non-crystalline SiO$_{2}$ with free OH, rearranged, then with added HF at an areal density of 5.5 nm⁻², recoil ejection of OSiF2(OH) from the surface, kick along the outward normal to the group OSiF2(OH) as a whole, which has 1 O-Si bond to the surface and whose O lies 2.54 Å below the highest atom, 1.45 nm² cell at 0 K, one trajectory after a recoil of 14.4 eV by r²SCAN molecular dynamics (remark: a learned potential made the glass) → peak restoring force on the OSiF$_{2}$(OH) group 5.89 eV/Å, outward z-displacement of OSiF$_{2}$(OH) at the point of maximum force 1.64 Å, OSiF$_{2}$(OH) desorption angle, measured from the normal as it comes clear 29 deg, parallel kinetic energy E$_{∥}$ of OSiF$_{2}$(OH) on clearing the surface 0.30 eV, rovibrational kinetic energy of OSiF$_{2}$(OH) as it clears the surface 0.85 eV, total kinetic energy of the slab atoms at the moment the OSiF$_{2}$(OH) comes clear 2.55 eV